DFT results

At the r2SCAN+rVV10 level, TeS (space group P1) shows a Te 5s orbital occupancy per atom of 1.9, a normalized first moment of the occupied Te 5s projected density of states about the VBM of -11.01 eV, a Te 5p orbital occupancy per atom of 3.8, a normalized first moment of the occupied Te 5p projected density of states about the VBM of -2.96 eV, a S 3p orbital occupancy per atom of 4.3 and a normalized first moment of the occupied S 3p projected density of states about the VBM of -3.64 eV. According to r2SCAN+rVV10, orthorhombic Ca<sub>4</sub>SnBiH (space group Cmcm) has a Bi 6p orbital occupancy per atom of 4.9, a normalized first moment of the occupied Bi 6p projected density of states about the VBM of -1.96 eV, a H 1s orbital occupancy per atom of 1.6 and a normalized first moment of the occupied H 1s projected density of states about the VBM of -4.99 eV. According to r²SCAN, Sc2Ir4GaSi3 (space group P-4m2) has a Sc 3d orbital occupancy per atom of 1.7, a centre of gravity of the occupied Sc 3d states with respect to the Fermi energy of -2.24 eV, an Ir 5d orbital occupancy per atom of 8.2, a centre of gravity of the occupied Ir 5d states with respect to the Fermi energy of -3.44 eV, a Ga 4s orbital occupancy per atom of 1.1 and a centre of gravity of the occupied Ga 4s states with respect to the Fermi energy of -7.59 eV. At the r2SCAN+rVV10 level, antiperovskite La<sub>3</sub>InO (space group Pm-3m) shows an In 5p orbital occupancy per atom of 2.2, a centre of gravity of the occupied In 5p states with respect to the Fermi energy of -1.46 eV, an O 2p orbital occupancy per atom of 4.7 and a centre of gravity of the occupied O 2p states with respect to the Fermi energy of -5.49 eV. At the r²SCAN level, tetragonal Sc<sub>4</sub>NiBi<sub>2</sub> (space group I4/mcm) shows a Bi 6p orbital occupancy per atom of 4.0 and a centre of gravity of the occupied Bi 6p states with respect to the Fermi energy of -2.42 eV. At the r²SCAN level, chervetite (Pb<sub>2</sub>V<sub>2</sub>O<sub>7</sub>) shows an O 2p orbital occupancy per atom of 4.8 and a normalized first moment of the occupied O 2p projected density of states about the VBM of -2.29 eV. At the r2SCAN+rVV10 level, monoclinic Ge(SO<sub>4</sub>)<sub>2</sub> (space group C2/c) shows a Ge 4s orbital occupancy per atom of 0.7, a normalized first moment of the occupied Ge 4s projected density of states about the VBM of -9.16 eV, a Ge 4p orbital occupancy per atom of 1.0, a normalized first moment of the occupied Ge 4p projected density of states about the VBM of -6.22 eV, a S 3p orbital occupancy per atom of 1.3 and a normalized first moment of the occupied S 3p projected density of states about the VBM of -5.93 eV. According to r²SCAN, monoclinic BaCuZnP<sub>2</sub> (space group C2/m) has a Ba 5p orbital occupancy per atom of 6.0, a centre of gravity of the occupied Ba 5p states with respect to the Fermi energy of -13.39 eV, a Cu 3d orbital occupancy per atom of 9.7, a centre of gravity of the occupied Cu 3d states with respect to the Fermi energy of -3.06 eV, a Zn 3d orbital occupancy per atom of 10 and a centre of gravity of the occupied Zn 3d states with respect to the Fermi energy of -7.19 eV.